First-principles data

crystal  space group  system  method  remark  result
ZrTiB4  P6/mmm, no. 191  -  r²SCAN  -  net magnetic moment 0.0 μB/atom
LiMgFeCr2VO8  C2/m, no. 12  -  r²SCAN  -  formation energy -2.4 eV/atom
L12 LaPb3(111) surface  -  -  r²SCAN  -  work function 3.6 eV
PrNiRhAs2  P4/nmm, no. 129  compare: mixture  LDA  4f levels left out  volume in LDA 16.53 Å³ per atom; formation energy in LDA -0.955 eV per atom
Ag3Ti4S8  R3m, no. 160  -  r²SCAN  -  theoretical band gap 0.0 eV
Hg5Ga2Se8  P-4, no. 81  -  HSE06  -  net magnetic moment 0.0 μB/atom
W4Ga2C3  P6_3/mmc, no. 194  -  r²SCAN  -  volume 12 Å³/atom
LiAlGeTe4  I-4, no. 82  -  r²SCAN+rVV10  -  shear modulus 15 GPa; Young's modulus 37 GPa